First-principles data

Ga3N2P in R32, #155, same cell size and shape as Ga3N2As / rVV10 / average electron effective mass 0.21 m_e
MgZn7S5Se3 in P3m1, #156 / DFT-HSE06 (remark: doubtful: it includes the strain energy of another functional's geometry) / formation enthalpy -0.96 eV per atom
CsCl-type NiGa / DFT-HSE06 (remark: doubtful: it includes the strain energy of another functional's geometry) / formation enthalpy -0.46 eV per atom [experiment: formation enthalpy -0.47 eV/atom (B2)]
Ti7In4 in R-3m / DFT-PBEsol / formation enthalpy -0.09 eV per atom
francium silver copper sulfide FrAgCu2S2 in C2/m, #12, 33% unlike-species pairs, C2/m ordering / LC-ωPBE (remark: doubtful: it includes the strain energy of another functional's geometry) / energy per atom referenced to the C2/m-ordered phase with 67% unlike pairs 5.248 meV atom⁻¹
SnGeIn2O5 in P3m1, #156 / DFT (LDA) / calculated smallest direct gap 0.370 eV
Na2Li2TiS2O2 in C2/m / DFT-HSE06 / calculated energy gap 1.11 eV
Cr-Fe compound Cr3Fe5 in Cmmm, #65 / optPBE-vdW (remark: doubtful) / average volume per atom 11.0 Å^3/atom
cesium potassium molybdenum bromide CsKMoBr6 in F-43m, #216, same cell size and shape as CsKUBr6 / HISS / calculated energy gap 0.00 eV
lanthanum silicide La3Si2 in P4/mbm, #127 / PET-OMat-S (machine-learned potential) / average volume per atom 28.0 Å^3/atom
1T-TaSe2 / vdW-DF-C09 / formation enthalpy -0.81 eV per atom
Ti2P2O9 in P2_1/c, #14, +1.6% axial strain in the [010] direction / DFT-HSE06 / a-axis length 5.165 Å / cell length b 11.32 Å / unit-cell edge length c 14.41 Å / crystallographic density Dx 2.463 g/cm3 / average nearest-neighbor distance ⟨dNN⟩ 1.584 Å / d_min(Ti–first shell) 1.705 Å